{"compound": "Sr2V2O7", "space_group": "P-1", "system": "neutral O vacancy (site 1 of 7), 44-atom cell", "method": "HSE06", "theoretical widest gap near the Fermi level [eV]": 2.140, "theoretical gap between filled and empty levels [eV]": 2.140, "net spin moment of the cell [μB]": 2, "largest spin moment on one atom [μB]": 0.741}
{"compound": "rock-salt SrO", "space_group": "Fm-3m", "system": "Ta substituting for Sr, 1 in 16", "method": "DD-RSH-CAM", "remark": "doubtful: the moment doesn't fit the electron count, so bands are partly filled on this k-mesh", "theoretical widest gap near the Fermi level [eV]": 4.848, "theoretical gap between filled and empty levels [eV]": 0.000, "net spin moment of the cell [μB]": 2.25, "largest spin moment on one atom [μB]": 1.139, "observed": "undoped SrO (Fm-3m): band gap 5.8 eV"}
{"compound": "GeTe4Ti", "space_group": "Cmc21", "method": "HSE06+D3(BJ)", "theoretical widest gap near the Fermi level [eV]": 0.588, "theoretical gap between filled and empty levels [eV]": 0.588}
{"compound": "HfMgO7Ti2", "space_group": "C2", "system": "neutral vacant O site (Va(O)) (site 3 of 4), 33-atom host supercell", "method": "HSE06", "theoretical widest gap near the Fermi level [eV]": 3.036, "theoretical gap between filled and empty levels [eV]": 2.579}
{"compound": "Cd2O4Sn", "space_group": "Pbam", "method": "HSE06", "theoretical widest gap near the Fermi level [eV]": 2.085, "theoretical gap between filled and empty levels [eV]": 2.085}
{"compound": "15R-SiC", "space_group": "R3m", "system": "Pt substituting for Si (site 4 of 5), 1 in 35", "method": "HSE06", "theoretical widest gap near the Fermi level [eV]": 0.900, "theoretical gap between filled and empty levels [eV]": 0.664, "net spin moment of the cell [μB]": 2, "largest spin moment on one atom [μB]": 0.650, "observed": "undoped SiC (15R, R3m): band gap 2.9 eV (300 K)"}
{"compound": "AgHS", "space_group": "C2/m", "method": "HSE06", "theoretical widest gap near the Fermi level [eV]": 1.676, "theoretical gap between filled and empty levels [eV]": 1.676}
{"compound": "Au2K3P2Rb", "space_group": "Pm", "system": "neutral Rb-on-Au antisite (Rb(Au)), 32-atom host supercell", "method": "revPBE0", "theoretical widest gap near the Fermi level [eV]": 2.013, "theoretical gap between filled and empty levels [eV]": 2.013}
{"compound": "Cd3HgZn3S7", "space_group": "R3m", "system": "neutral Cd vacancy (site 2 of 3), 42-atom cell", "method": "r2SCAN+D3(BJ)", "remark": "doubtful: the moment doesn't fit the electron count, so bands are partly filled on this k-mesh", "theoretical widest gap near the Fermi level [eV]": 1.215, "theoretical gap between filled and empty levels [eV]": 0.000}
{"compound": "O4SbV", "space_group": "I41md", "system": "neutral vacant O site (Va(O)) (next to 2 Sb and 1 V), 24-atom host supercell", "method": "HSE06", "theoretical widest gap near the Fermi level [eV]": 0.284, "theoretical gap between filled and empty levels [eV]": 0.260, "net spin moment of the cell [μB]": 6, "largest spin moment on one atom [μB]": 1.627}
{"compound": "ZrTiFe2Ir2Al2", "space_group": "P-4m2", "method": "DSH", "theoretical widest gap near the Fermi level [eV]": 1.732, "theoretical gap between filled and empty levels [eV]": 1.732}
{"compound": "Li2MnBr5", "space_group": "Cm", "system": "Ge substituting for Mn, 1 in 4", "method": "RS-DDH", "remark": "doubtful: the moment doesn't fit the electron count, so bands are partly filled on this k-mesh", "theoretical widest gap near the Fermi level [eV]": 1.721, "theoretical gap between filled and empty levels [eV]": 0.000, "net spin moment of the cell [μB]": 4, "largest spin moment on one atom [μB]": 4.345}
{"compound": "InAl2P2As", "space_group": "P63mc", "system": "Si substituting for As, 1 in 8", "method": "LDA", "remark": "doubtful: the moment doesn't fit the electron count, so bands are partly filled on this k-mesh", "theoretical widest gap near the Fermi level [eV]": 0.358, "theoretical gap between filled and empty levels [eV]": 0.000}
{"compound": "BiBr6InK2", "space_group": "R3", "system": "As dopant on a Bi site (As(Bi)), 1 out of 4", "method": "PBEsol", "theoretical widest gap near the Fermi level [eV]": 1.185, "theoretical gap between filled and empty levels [eV]": 1.185}
{"compound": "Bi3GaO6", "space_group": "P21/c", "system": "N dopant on an O site (N(O)) (site 2 of 3), 1 out of 24", "method": "r2SCAN", "theoretical widest gap near the Fermi level [eV]": 1.506, "theoretical gap between filled and empty levels [eV]": 0.753}
{"compound": "InKO2", "space_group": "R-3m", "system": "neutral vacant K site (Va(K)), 28-atom host supercell", "method": "optB86b-vdW", "theoretical widest gap near the Fermi level [eV]": 2.330, "theoretical gap between filled and empty levels [eV]": 0.000}
{"compound": "LuScB2O6", "space_group": "R-3", "method": "mBEEF", "theoretical widest gap near the Fermi level [eV]": 5.190, "theoretical gap between filled and empty levels [eV]": 5.190}
{"compound": "Ag2O3", "space_group": "Fdd2", "system": "In substituting for Ag, 25% In", "method": "DD-PBE0", "theoretical widest gap near the Fermi level [eV]": 1.227, "theoretical gap between filled and empty levels [eV]": 1.227}
{"compound": "Cd4HgZnSe6", "space_group": "P3m1", "method": "MN12-SX", "theoretical widest gap near the Fermi level [eV]": 1.005, "theoretical gap between filled and empty levels [eV]": 1.005}
{"compound": "MgZn5S5Se", "space_group": "R3m", "system": "neutral S-on-Se antisite, 48-atom cell", "method": "optB86b-vdW", "theoretical widest gap near the Fermi level [eV]": 1.661, "theoretical gap between filled and empty levels [eV]": 1.661}
{"compound": "Sc6IrO12", "space_group": "R-3", "system": "neutral H interstitial, 38-atom cell", "method": "r2SCAN+rVV10", "theoretical widest gap near the Fermi level [eV]": 2.275, "theoretical gap between filled and empty levels [eV]": 0.116}
{"compound": "Br3F3InO3Sn5", "space_group": "P1", "system": "small pair separation", "method": "HSE06", "theoretical widest gap near the Fermi level [eV]": 2.408, "theoretical gap between filled and empty levels [eV]": 2.408}
{"compound": "α-CdP2", "system": "Li dopant on a Cd site (Li(Cd)), 1 out of 8", "method": "r2SCAN+rVV10", "theoretical widest gap near the Fermi level [eV]": 1.523, "theoretical gap between filled and empty levels [eV]": 0.000, "observed": "undoped CdP2 (phase not stated): band gap 1.93 eV (approximate)"}
{"compound": "K3SeTaTe3", "space_group": "R3m", "system": "Sn dopant on a Ta site (Sn(Ta)), 1 out of 4", "method": "HSE06", "theoretical widest gap near the Fermi level [eV]": 2.144, "theoretical gap between filled and empty levels [eV]": 0.000}
{"compound": "TiAl2Cl8", "space_group": "C2/c", "system": "neutral Al-on-Ti antisite, 44-atom cell", "method": "HSE06+D3(BJ)", "theoretical widest gap near the Fermi level [eV]": 2.827, "theoretical gap between filled and empty levels [eV]": 1.633, "net spin moment of the cell [μB]": 7, "largest spin moment on one atom [μB]": 1.646}
{"compound": "cinnabar-type CdTe", "system": "Ca dopant on a Cd site (Ca(Cd)), Ca doping level: 8.33%", "method": "HSE06", "theoretical widest gap near the Fermi level [eV]": 1.055, "theoretical gap between filled and empty levels [eV]": 1.055, "observed": "undoped CdTe (zinc blende, F-43m): band gap 1.5 eV"}
{"compound": "Ga6NP5", "space_group": "C222", "system": "neutral Cu interstitial defect (Cu(i)), 24-atom host supercell", "method": "LDA", "theoretical widest gap near the Fermi level [eV]": 0.485, "theoretical gap between filled and empty levels [eV]": 0.000}
{"compound": "Al4AsCs4Te7", "space_group": "P1", "system": "two widely spaced dopants", "method": "HSE12s", "theoretical widest gap near the Fermi level [eV]": 1.525, "theoretical gap between filled and empty levels [eV]": 1.362, "net spin moment of the cell [μB]": 2, "largest spin moment on one atom [μB]": 0.419}
{"compound": "Zn4S3Se", "space_group": "Cm", "system": "neutral Se vacancy (site 1 of 2), 32-atom cell", "method": "r2SCAN", "theoretical widest gap near the Fermi level [eV]": 2.041, "theoretical gap between filled and empty levels [eV]": 2.041}
{"compound": "YSeO3F", "space_group": "P21/c", "method": "evGW@r2SCAN", "theoretical widest gap near the Fermi level [eV]": 7.402, "theoretical gap between filled and empty levels [eV]": 7.402}
{"compound": "GdInO3", "space_group": "P63cm", "method": "HSE06", "theoretical widest gap near the Fermi level [eV]": 3.426, "theoretical gap between filled and empty levels [eV]": 3.426, "largest spin moment on one atom [μB]": 6.843}
{"compound": "BaCaGe", "space_group": "Pnma", "method": "evGW@r2SCAN", "theoretical widest gap near the Fermi level [eV]": 0.546, "theoretical gap between filled and empty levels [eV]": 0.546}